[r2SCAN] Ca2NpN3 (space group C2/m): spontaneous magnetization = 0.26 T, spin polarization P at the Fermi energy = 100 %
[r2SCAN] Al4SnO7 (space group Pmn21): mean net atomic charge of Al from Bader analysis = 2.56 e, mean net atomic charge of Sn from Bader analysis = 1.47 e, mean net atomic charge of O from Bader analysis = -1.68 e
[r2SCAN] Co2CuGe (cobalt copper germanide) (space group I4/mmm, #139): abs(C_Q) for Cu = 2.81 MHz, maximum copper nuclear quadrupole resonance (NQR) frequency = 1.41 MHz, electric field gradient V_zz at Ge = -1.39 ×10²¹ V/m², asymmetry parameter of the electric field gradient at Ge = 0.00, abs(C_Q) for Ge = 6.57 MHz, maximum germanium nuclear quadrupole resonance (NQR) frequency = 1.09 MHz
[r2SCAN] AgPd6Se8 (space group R-3): electric field gradient V_zz at Ag = -7.03 ×10²¹ V/m², asymmetry parameter of the electric field gradient at Ag = 0.00
[r²SCAN+rVV10] C25H25BrO5 (space group P1, #1): mean C Bader volume = 9.5 Å3, mean H Bader volume = 6.6 Å3, mean O Bader volume = 16.4 Å3, mean Br Bader volume = 36.6 Å3
[r2SCAN] Ca2Pd6P (space group C2/m): mean Ca Bader volume = 12.6 Å3, mean Pd Bader volume = 19.6 Å3, mean P Bader volume = 13.6 Å3
[r²SCAN shifted to the HSE06 gap] Cs2TlF5 (space group C2/m): refractive index (589 nm, 51° from c) = 1.57, b-axis refractive index at 589 nm = 1.58, refractive index at 589 nm in a direction 21° from the a axis = 1.59
[r2SCAN] Rh4Sn3Ge (space group Pm): spectral reflectance R(λ) at 450 nm = 47 %, spectral reflectance R(λ) at 550 nm = 54 %, spectral reflectance R(λ) at 633 nm = 56 %, spectral reflectance R(λ) at 650 nm = 57 %
[r²SCAN+rVV10] LaAuS2 (lanthanum gold sulfide) (space group C2/m, #12): electron effective mass along [101] = 0.18 m_0, conduction-band effective mass along b = 0.90 m_0, m_e* at 4° from [10−1] = 1.7 m_0
[r2SCAN] YScAu2Ga2 (space group P-3m1): bulk modulus K = 105 GPa
[r2SCAN] Hf3TaC4 (hafnium tantalum carbide) (space group R-3m, #166): absorptive part ε_2 of the interband dielectric function averaged from 800 to 2500 nm = 13
[r2SCAN] TaCrPt2 (space group P4/mmm): spectral reflectance R(λ) at 450 nm = 55 %, spectral reflectance R(λ) at 550 nm = 56 %, spectral reflectance R(λ) at 633 nm = 54 %, spectral reflectance R(λ) at 650 nm = 53 %